formula  space group  method  formation enthalpy [eV per atom]
Pb3ZnS4  Pmn21  PET-MAD-S 1.6 (machine-learned potential)  -0.67